First-principles data

With transition-state theory on rev-vdW-DF2//r2SCAN+rVV10 (no better than guessing on published processes), we obtain for the initial uptake of HfCl4 after the inhibitor pyridine (100 Pa; a full layer wherever it stays) on bare Mo(110) surface relative to amorphous SiO2 with 4.1 OH nm⁻² (precursor at 10 Pa) (remark: this method missed its lab check on sticking probabilities; first steps on ideal surfaces, not a film's selectivity; one patch of a glass that a learned potential made; the limits are for a further step that takes 1 s or no time; the slab has a lower form; this approach missed its lab check on selectivity) a lower bound on the uptake rate on Mo(110) relative to that on SiO2 at 150 °C, as log10 of -15.0, a lower bound on the uptake rate on Mo(110) relative to that on SiO2 at 250 °C, as log10 of -14.8, a lower bound on the uptake rate on Mo(110) relative to that on SiO2 at 350 °C, as log10 of -14.5, a maximum log10 ratio of uptake rates, Mo(110) over SiO2, at 150 °C (upper bound) of -11.6, a maximum log10 ratio of uptake rates, Mo(110) over SiO2, at 250 °C (upper bound) of -9.8 and a maximum log10 ratio of uptake rates, Mo(110) over SiO2, at 350 °C (upper bound) of -8.2.